Calculated properties

Crystal  Case  Method  Remark  C<sub>Q</sub>(⁷⁵As) [MHz]  Voronoi atomic spin population ρ [electrons]
zinc-blende GaAs  V<sub>Ga</sub>, charge 0, spin 3/2, about C3v symmetry, nucleus: As with 4 Ga at 2.45 to 2.47 Å, 6.9 Å from the atom with the most spin, mean of 6 alike  PBEsol on HSE06 geometries  not a gapped ground state in this method  10.3  0.043